First-principles data

Formula, Space group, Theory, Magnetic moment [Bohr magnetons per atom]
Tl24Zn7SnCl40, I-4m2, HSEsol, 0.00